Computed values

| compound | space group | case | method | valence band maximum below the vacuum level [eV] |
|---|---|---|---|---|
| y-Y<sub>2</sub>Si<sub>2</sub>O<sub>7</sub> | - | (001) face, top layer a half-occupied layer of Y, then O and 2 O, from the bulk band edges | HSE | 6.09 |
| Ag<sub>2</sub>CuPS<sub>4</sub> | I-4, tetragonal | (001) face, top layer Cu (out of AgCu), then 2 S, from the bulk band edges | HSE | 5.84 |